{"formula": "ordered ZrSe₀.₅S₀.₅", "sg": "P3̄m1", "xc": "r²SCAN+rVV10", "theoretical Eg [eV]": 0.0}